First-principles data

| Crystal | Space group | System | Functional | Static permittivity |
|---|---|---|---|---|
| Sc2InN3 | No. 71 | at 6 gigapascals | GGA-PBE | 42 |